DFT (r2SCAN) gives orthorhombic Nb4AlC2 (Cmcm, #63) a Nb 4d partial density of states at the Fermi level per eV per Nb atom of 0.62, an Al 3p partial density of states at the Fermi level per eV per Al atom of 0.12 and a C 2p partial density of states at the Fermi level per eV per C atom of 0.083.
r²SCAN+rVV10 predicts that trigonal Sc3TeCl7 (P3m1, #156) has a calculated direct gap Eg,dir with spin-orbit coupling included of 2.28 eV.
DFT (r2SCAN) predicts that hexagonal YIr3Si2 (P6/mmm, #191) has an electric field gradient Vzz at Y of 1.55 ×10²¹ V/m², a quadrupole asymmetry parameter for yttrium of 0.00, an electric field gradient Vzz at Si of -3.59 ×10²¹ V/m² and a quadrupole asymmetry parameter for silicon of 0.00.
DFT (r2SCAN) predicts that tetragonal Sr2IrZn3Ge4 (P-4m2, #115) has a 5d-projected electron count per Ir site in the occupied bands of 8.3, an occupied Ir 5d band center relative to the Fermi level of -2.53 eV, a 3d-projected electron count per Zn site in the occupied bands of 9.9, an occupied Zn 3d band center relative to the Fermi level of -7.80 eV, a 4s-projected electron count per Ge site in the occupied bands of 1.7 and an occupied Ge 4s band center relative to the Fermi level of -8.75 eV.